V interstitial in a-Ru50Ta50 (relaxed from the largest voids, mean over sites) was studied in r2SCAN (remark: a learned potential made the glass), where its atoms-in-molecules (AIM) charge on V in its relaxed site equals 0.74 e, its VB(V), relaxed site equals 10.8 Å3, its magnetic moment of V at rest equals 0.4 μ_B and its shortest V–X distance (X = any atom), relaxed geometry equals 2.33 Å.
V interstitial in a-TiN (relaxed from the largest voids, mean over sites) was studied in r2SCAN (remark: a learned potential made the glass), where its net Bader charge on V at the saddle point of the lowest-barrier jump equals 0.96 e, its V Bader volume in the transition state for the lowest-barrier migration hop equals 11.2 Å3, its m_V at the transition state (TS) of the lowest-barrier hop equals 0.6 μ_B and its nearest-neighbor distance of V at the saddle point of the lowest-barrier hop equals 1.94 Å.
one V atom on free-standing pristine monolayer 1H-WSe2 (where it lands) was studied in r2SCAN+rVV10, where its Bader charge of V equals 0.84 e, its Hirshfeld atomic spin moment, V equals 3.41 μ_B, its total magnetic moment equals 5 μ_B, its shortest V–Se interatomic distance equals 2.43 Å and its shortest V–W interatomic distance equals 3.00 Å.
Within r2SCAN (VASP), V occupying the Si lattice site at a (4,4)-type quadruple Shockley fault lying in the (0001) plane of SiC (carborundum) in P63mc (4H polytype, Zhdanov numbers counted towards the Si face, charge +1) is found to have a Bader charge on V at the site closest to the fault plane of 1.7 e, a d_min(V–C) at the site closest to the fault plane of 1.910 Å, an off-center displacement of V at the site closest to the fault plane of 0.01 Å, a vanadium Bader net charge away from the fault (bulk-like site) of 1.7 e, a shortest V–C bond length far from the fault of 1.922 Å and an off-site shift Δr(V) at a site remote from the fault of 0.04 Å.
lone V adatom on a suspended 1H-MoS2 sheet, one layer thick, with a 21.8° tilt boundary of pentagons and heptagons with Mo-Mo bonds (where it lands) was studied in r2SCAN+rVV10, where its Bader charge of V equals 1.07 e, its Hirshfeld atomic spin moment, V equals 1.92 μ_B, its total magnetic moment equals 1 μ_B, its shortest V–S interatomic distance equals 2.27 Å and its shortest V–Mo interatomic distance equals 2.53 Å.
V substituting for Ru at the (10-12) coherent twin boundary in Ru (elemental ruthenium) in P63/mmc was studied in r2SCAN, where its q_Bader(V), tighter site in the fault plane equals 1.14 e, its first-neighbour distance of V at the tighter site in the fault plane equals 2.483 Å, its vanadium Bader net charge away from the fault (bulk-like site) equals 1.17 e, its V nearest-neighbour distance far from the fault plane equals 2.619 Å and its V_rel (far from the fault) equals -0.4 Å3.
Decohesion at a (0001) layer of vanadium atoms substituting for cobalt in Co (cobalt metal) in P63/mmc (4.78 V per nm² or 1 per 4 primitive cells of the plane, neutral cell, cut between atomic planes 1.98 Å apart, with V on the relaxed surface after cleaving) was studied in PBEsol, where its Bader charge on V equals 0.86 e, its d_min(V-Co) equals 2.429 Å, its height h_V above the highest host surface atom equals 0.04 Å and its local magnetic moment on V equals 1.21 μ_B.
Within r2SCAN, V substituting for Au at an intrinsic stacking fault (ISF) on (111) in Au (gold) in Fm-3m (remark: an electronic state is unsure) is found to have a Bader charge on V at the site closest to the fault plane of 1.27 e, a distance between vanadium and its closest atom, for V on the site nearest the fault plane of 2.876 Å, a vanadium Bader net charge away from the fault (bulk-like site) of 1.26 e, a V nearest-neighbour distance far from the fault plane of 2.877 Å and a V_rel (far from the fault) of -1.8 Å3.
Within r2SCAN+rVV10, lone vanadium atom on a free-standing one-layer 1H-WS2 membrane with a top-side S vacancy dimer (where it lands from below) is found to have a Bader charge of V of 1.12 e, a Hirshfeld atomic spin moment, V of 3.01 μ_B, a total magnetic moment of 3 μ_B, a shortest V–S interatomic distance of 2.34 Å and a shortest V–W interatomic distance of 2.96 Å.
Within r2SCAN+rVV10, one V atom on free-standing monolayer h-BN with a six-atom hole (one ring) whose 6 rim atoms each carry one H (where it lands) is found to have a Bader charge of V of 0.51 e, a Hirshfeld atomic spin moment, V of 3.91 μ_B, a total magnetic moment of 5 μ_B, a shortest V–H interatomic distance of 1.94 Å and a shortest V–N interatomic distance of 2.21 Å.
V interstitial in a-W2N (relaxed from the largest voids, mean over sites) was studied in r2SCAN (remark: a learned potential made the glass), where its net Bader charge on V at the saddle point of the lowest-barrier jump equals 1.43 e, its V Bader volume in the transition state for the lowest-barrier migration hop equals 9.2 Å3, its m_V at the transition state (TS) of the lowest-barrier hop equals 0.7 μ_B and its nearest-neighbor distance of V at the saddle point of the lowest-barrier hop equals 1.96 Å.
Within r2SCAN+rVV10, one V atom on free-standing pristine monolayer 1T-PtS2 (where it lands) is found to have a Bader charge of V of 1.53 e, a Hirshfeld atomic spin moment, V of 1.51 μ_B, a total magnetic moment of 1 μ_B, a shortest V–S interatomic distance of 2.27 Å and a shortest V–Pt interatomic distance of 2.43 Å.